According to GW (G0W0@r2SCAN), a (010) slab of Al2BAs3 (No. 44) (5.7-Å-thick slab) has a calculated band-gap energy of 1.12 eV.

According to BEEF-vdW, ZrCoCu2 (No. 69) has a calculated band-gap energy of 0.00 eV.

According to LDA, Cs4Mg2Cd2SbAs3 (No. 42) has a calculated band-gap energy of 0.52 eV.

At the optB88-vdW level, Co3Ru3Ge2Si (No. 189) shows a calculated band-gap energy of 0.00 eV.

According to vdW-DF2, a (11-20) slab of Ru3RhCo3 (No. 160) (3.9-Å-thick slab) has a calculated band-gap energy of 0.00 eV.

According to r²SCAN, V5W3 (Cmmm) has a calculated band-gap energy of 0.00 eV.

At the r2SCAN+rVV10 level, the (100) surface of Na2PtS2 (Cmc21) (3.6 Å film) shows a calculated band-gap energy of 1.30 eV.

At the r2SCAN+D3(BJ) level, a (010) slab of HfPdSi (No. 11) (7.8-Å-thick slab) shows a calculated band-gap energy of 0.00 eV.

According to PBEsol, a (010) slab of MoPt5 (No. 65) (11.8-Å-thick slab) has a calculated band-gap energy of 0.00 eV.

At the HSE06 level, Zr2CoS4 (No. 8) shows a calculated band-gap energy of 0.00 eV.

According to HSE06, BaSr2O3 (Immm) has a calculated band-gap energy of 3.91 eV.

According to GAM, Cu2InSb (Pmc21) (remark: doubtful: it relaxed to a cell whose proportions differ from the given one's by over 8%) has a calculated band-gap energy of 0.00 eV.